DFT results

| Compound | Case | Theory | Remark | Result |
|---|---|---|---|---|
| amorphous In-Ga-O with In:Ga = 1:5 | O atom (bonded to 2 In and 1 Ga at 1.82 to 2.35 Å), quenched structure 8, no defects | r²SCAN | such values missed their lab check; a learned potential made the glass | ¹⁷O quadrupolar coupling constant C_Q 4.32 MHz; quadrupolar asymmetry 0.52 |
| amorphous In-Ga-O with In:Ga = 1:2 | O atom (neighbours In at 2.05 Å (which has 6 O), In at 2.19 Å (5 O), In at 2.21 Å (6 O); 3.93 Å from the defect) at an O vacancy holding one H (charge -1; as H on metal; the missing O was bonded to 1 In and 2 Ga; nearest metals Ga at 1.7 Å, Ga at 1.9 Å, In at 2.2 Å, In at 3.2 Å and Ga at 3.5 Å) | r²SCAN | such values missed their lab check; a learned potential made the glass; the structure isn't a minimum in HSE06; metals trap two of the electrons, and in HSE06 such forms are almost never as stable as charge +1 | ¹⁷O quadrupolar coupling constant C_Q 6.05 MHz; quadrupolar asymmetry 0.36 |
| In-Ga-Zn oxide (amorphous, 1:4:1 metal atomic ratio) | O atom (bonded to 3 Ga; to 3 Ga and 1 Zn without the defect; 2.41 Å from the defect) at interstitial H (charge +1; as a hydroxyl; nearest metals Ga at 2.4 Å, Ga at 2.4 Å, Zn at 2.4 Å, Ga at 2.8 Å and Zn at 3.1 Å) | r²SCAN | such values missed their lab check; a learned potential made the glass | ¹⁷O quadrupolar coupling constant C_Q 4.02 MHz; quadrupolar asymmetry 0.59 |
| melt-quenched amorphous InGaZnO₄ (quench rate 3 K/ps) | O atom (bonded to 2 In and 2 Zn; 2.63 Å from the defect) at an O vacancy holding two H (charge +2; as one H on metal and a hydroxyl; the missing O was bonded to 2 In and 2 Zn; nearest metals In at 2.1 Å, In at 2.1 Å, Zn at 2.2 Å, Zn at 2.5 Å and Ga at 3.4 Å) | HSE06 on r2SCAN geometries | such values missed their lab check; a learned potential made the glass; the sign means little, as η is near 1 | ¹⁷O quadrupolar coupling constant C_Q 1.61 MHz |
| amorphous In-Zn oxide (In:Zn = 1:5) | O atom (bonded to 2 In and 2 Zn; 3.83 Å from the defect) at interstitial H (charge +1; as a hydroxyl; nearest metals Zn at 2.2 Å, Zn at 2.4 Å, Zn at 2.4 Å, Zn at 2.7 Å and In at 2.7 Å) | LAK on r2SCAN geometries | such values missed their lab check; a learned potential made the glass; includes a lasting rearrangement of the glass | ¹⁷O quadrupolar coupling constant C_Q -2.85 MHz |
| amorphous Ga-Zn oxide (Ga:Zn = 5:1) | O atom (bonded to 2 Ga and 1 Zn at 1.82 to 2.05 Å), defect-free, quenched sample 4 | r²SCAN | such values missed their lab check; a learned potential made the glass | ¹⁷O quadrupolar coupling constant C_Q 5.56 MHz; quadrupolar asymmetry 0.65 |
| amorphous In-Zn-O with In:Zn = 2:1 | O atom (bonded to 3 In and 1 Zn; 3.17 Å from the defect) at interstitial H (charge +1; as a hydroxyl; nearest metals In at 2.6 Å, Zn at 2.6 Å, In at 2.7 Å, In at 2.7 Å and In at 3.0 Å) | LAK on r2SCAN geometries | such values missed their lab check; a learned potential made the glass; includes a lasting rearrangement of the glass | ¹⁷O quadrupolar coupling constant C_Q 2.26 MHz |
| amorphous In-Ga-O with In:Ga = 2:1 | O atom (bonded to 4 In at 2.12 to 2.25 Å), quenched structure 3, no defects | r²SCAN | such values missed their lab check; a learned potential made the glass; the sign means little, as η is near 1 | ¹⁷O quadrupolar coupling constant C_Q 2.70 MHz; quadrupolar asymmetry 0.95 |
| amorphous Ga₂O₃ (a-Ga₂O₃) | O atom (bonded to 3 Ga at 1.84 to 2.04 Å), quenched structure 8, no defects | HSE06 on r2SCAN geometries | such values missed their lab check; a learned potential made the glass | ¹⁷O quadrupolar coupling constant C_Q 5.82 MHz |
| amorphous Ga-Zn-O with Ga:Zn = 1:1 | O atom (bonded to 1 Ga and 2 Zn; 2.74 Å from the defect) at an O vacancy holding one H (charge +1; as H on metal; the missing O was bonded to 2 Ga and 1 Zn; nearest metals Ga at 1.5 Å, Ga at 2.1 Å, Zn at 2.3 Å, Ga at 3.3 Å and Ga at 3.4 Å) | r²SCAN | such values missed their lab check; a learned potential made the glass | ¹⁷O quadrupolar coupling constant C_Q -2.86 MHz; quadrupolar asymmetry 0.47 |
| amorphous Ga-Zn-O with Ga:Zn = 2:1 | O atom (bonded to 3 Ga; 2.83 Å from the defect) at interstitial H (charge +1; as a hydroxyl; nearest metals Ga at 2.4 Å, Zn at 2.4 Å, Ga at 2.6 Å, Ga at 3.1 Å and Ga at 3.3 Å) | r²SCAN | such values missed their lab check; a learned potential made the glass | ¹⁷O quadrupolar coupling constant C_Q 5.80 MHz; quadrupolar asymmetry 0.50 |
| amorphous In-Ga-Zn oxide (In:Ga:Zn = 2:1:1) | O atom (bonded to 3 In and 1 Ga; 3.77 Å from the defect) at an O vacancy holding two H (charge 0; as two H on metals; the missing O was bonded to 1 In, 2 Ga and 1 Zn; nearest metals Ga at 1.7 Å, Zn at 1.8 Å, In at 2.2 Å, Ga at 3.1 Å and In at 3.7 Å) | r²SCAN | such values missed their lab check; a learned potential made the glass | ¹⁷O quadrupolar coupling constant C_Q 1.69 MHz; quadrupolar asymmetry 0.70 |
| amorphous In-Ga-O with In:Ga = 1:1 | O atom (bonded to 2 In and 1 Ga; 3.01 Å from the defect) at an O vacancy holding one H (charge +1; as H on metal; the missing O was bonded to 3 Ga; nearest metals Ga at 1.7 Å, Ga at 2.0 Å, Ga at 2.3 Å, Ga at 3.3 Å and In at 3.5 Å) | r²SCAN | such values missed their lab check; a learned potential made the glass | ¹⁷O quadrupolar coupling constant C_Q 4.40 MHz; quadrupolar asymmetry 0.42 |
| amorphous In-Zn-O with In:Zn = 5:1 | O atom (bonded to 4 In; 3.31 Å from the defect) at an O vacancy holding one H (charge +1; as H on metal; the missing O was bonded to 3 In; nearest metals In at 1.9 Å, In at 2.0 Å, In at 2.1 Å, In at 3.6 Å and In at 3.7 Å) | LAK on r2SCAN geometries | such values missed their lab check; a learned potential made the glass | ¹⁷O quadrupolar coupling constant C_Q -2.53 MHz |
| amorphous In-Zn-O with In:Zn = 1:2 | O atom (bonded to 2 In and 2 Zn; 2.71 Å from the defect) at an O vacancy holding one H (charge -1; as H on metal; the missing O was bonded to 5 Zn; nearest metals Zn at 1.8 Å, Zn at 1.9 Å, Zn at 2.1 Å, Zn at 2.2 Å and Zn at 2.3 Å) | r²SCAN | such values missed their lab check; a learned potential made the glass; it may ionize in a larger cell; metals trap two of the electrons, and in HSE06 such forms are almost never as stable as charge +1 | ¹⁷O quadrupolar coupling constant C_Q 3.46 MHz; quadrupolar asymmetry 0.40 |
| In-Ga-Zn oxide (amorphous, 1:2:1 metal atomic ratio) | O atom (bonded to 2 Ga and 2 Zn at 1.89 to 2.04 Å), quenched structure 5, no defects | HSE06 on r2SCAN geometries | such values missed their lab check; a learned potential made the glass | ¹⁷O quadrupolar coupling constant C_Q -1.97 MHz |
| amorphous Ga-Zn-O with Ga:Zn = 1:5 | O atom (bonded to 1 Ga and 3 Zn; 2.66 Å from the defect) at an O vacancy holding one H (charge -1; as H on metal; the missing O was bonded to 1 Ga and 3 Zn; nearest metals Ga at 1.6 Å, Zn at 1.7 Å, Zn at 2.1 Å, Zn at 2.2 Å and Zn at 3.0 Å) | r²SCAN | such values missed their lab check; a learned potential made the glass; it may ionize in a larger cell; metals trap two of the electrons, and in HSE06 such forms are almost never as stable as charge +1; the sign means little, as η is near 1 | ¹⁷O quadrupolar coupling constant C_Q 2.94 MHz; quadrupolar asymmetry 0.92 |
| In-Ga-Zn oxide (amorphous, 2:3:1 metal atomic ratio) | O atom (bonded to 3 Ga; 3.55 Å from the defect) at an O vacancy holding one H (charge -1; as H on metal; the missing O was bonded to 1 In, 1 Ga and 1 Zn; nearest metals In at 1.8 Å, Zn at 2.1 Å, Ga at 2.3 Å, In at 3.2 Å and In at 3.3 Å) | r²SCAN | such values missed their lab check; a learned potential made the glass; it may ionize in a larger cell; metals trap two of the electrons, and in HSE06 such forms are almost never as stable as charge +1; includes a lasting rearrangement of the glass | ¹⁷O quadrupolar coupling constant C_Q 5.80 MHz; quadrupolar asymmetry 0.20 |
| In-Ga-Zn oxide (amorphous, 3:2:1 metal atomic ratio) | O atom (bonded to 1 In and 2 Ga; 2.62 Å from the defect) at an O vacancy with one H 2.9 Å away (charge -1; as H on metal; the missing O was bonded to 1 In, 1 Ga and 2 Zn; the metals nearest to the vacant site are Ga at 1.7 Å, In at 1.9 Å, Zn at 2.2 Å, Zn at 2.3 Å and In at 3.6 Å) | r²SCAN | such values missed their lab check; a learned potential made the glass; it may ionize in a larger cell; metals trap two of the electrons, and in HSE06 such forms are almost never as stable as charge +1; the sign means little, as η is near 1 | ¹⁷O quadrupolar coupling constant C_Q -4.39 MHz; quadrupolar asymmetry 0.95 |
| In-Ga-Zn oxide (amorphous, 2:1:3 metal atomic ratio) | O atom (bonded to 2 In and 2 Ga; 2.37 Å from the defect) at interstitial H (charge -1; as H on metal; nearest metals Zn at 1.7 Å, Ga at 1.8 Å, In at 2.6 Å, Ga at 3.0 Å and Zn at 3.0 Å) | HSE06 on r2SCAN geometries | such values missed their lab check; a learned potential made the glass; usually not the lowest form at this charge; the sign means little, as η is near 1 | ¹⁷O quadrupolar coupling constant C_Q 2.86 MHz |
| amorphous In2O3 | O atom (bonded to 3 In; 3.02 Å from the defect) at an O vacancy holding one H (charge +1; as H on metal; the missing O was bonded to 4 In; nearest metals In at 2.0 Å, In at 2.1 Å, In at 2.2 Å, In at 2.9 Å and In at 3.5 Å) | HSE06 on r2SCAN geometries | such values missed their lab check; a learned potential made the glass | ¹⁷O quadrupolar coupling constant C_Q 5.99 MHz |